Computed values

Mg₂Y₃Sn [No. 164] | DFT (r2SCAN) | density of states within about 0.2 eV of the Fermi level 0.604 states/eV per atom | Drude plasma energy (mean over directions) 2.467 eV | Drude plasma energy (in the basal plane) 2.088 eV | Drude plasma energy (along c) 3.087 eV | resistivity times mean free path, ρλ (mean over directions) 30.63 10⁻¹⁶ Ω m² | resistivity times mean free path, ρλ (in the basal plane) 40.22 10⁻¹⁶ Ω m²
ScTi₅Ru₂Al₄ [No. 107] | vdW-DF-cx (remark: doubtful: it includes the strain energy of another functional's geometry) | formation energy -0.4 eV per atom
Mg2Cd2STe3 [Cm] | HSEsol | electron effective mass 0.17 electron masses
ordered GaSe₀.₇₅S₀.₂₅ [No. 186], -1.2% biaxial strain in the (0001) plane | rVV10 | volume 24 Å³ per atom
Ti₄ZnC₂P [No. 187] | r²SCAN+SOC | volume 13 Å³ per atom
TaPt6Al [P4/mmm] | DFT (PBEsol) | elastic constant C33 375.4 GPa | elastic constant C44 132.3 GPa | Poisson's ratio (Hill average) 0.318 | longitudinal speed of sound in a polycrystal 4.672 km/s | transverse speed of sound in a polycrystal 2.416 km/s | elastic Debye temperature 326.4 K
Cu3Au-type TiIr₃ | HSE12s | lowest optical phonon at the zone centre (negative if imaginary) 136.0 cm⁻¹
ordered Zr₀.₅Hf₀.₅V₂ [No. 216], on the lattice of ZrV4W | hybrid DFT (HSE06) | lowest optical phonon at the zone centre (negative if imaginary) 97.28 cm⁻¹
YPt₃P [No. 99] | DFT (r2SCAN) | lattice constant a 3.975 Å | lattice constant c 5.488 Å | density 13.50 g/cm³ | mean distance to the nearest neighbour 2.428 Å | mean distance from Pt to its nearest neighbour 2.321 Å
Sr₂Cd₂SiGe [No. 99] | DFT (PBEsol) | bulk modulus 48 GPa
ordered Al₂Te₀.₅S₂.₅ [No. 1] | DFT (r2SCAN) | static dielectric constant 8
Ti₃Mo₃Al₂ [No. 25] | DFT (LDA) | density of states within about 0.2 eV of the Fermi level 1.367 states/eV per atom
Hf2TaNbGe2 [P-4m2] | PET-MAD-S 1.6 (machine-learned potential) | formation energy -0.6 eV per atom
B2PSb [R3m], +1.5% uniaxial strain along [0001], other dimensions held | DFT (r2SCAN) | mean distance to the nearest neighbour 2.064 Å | shortest distance from Sb to its first shell of neighbours 2.184 Å | longest distance from Sb to its first shell of neighbours 2.333 Å
kesterite Ag₂ZnSnTe₄, +2.25% biaxial strain in the (001) plane, other dimensions held | HSEsol | theoretical smallest direct gap 0.780 eV | energy relative to the unstrained cell 9.451 meV/atom | mean in-plane stress, positive in tension 2.049 GPa
Ti4S3Se3Te2 [P3m1] | rVV10 | lowest optical phonon at the zone centre (negative if imaginary) 13.47 cm⁻¹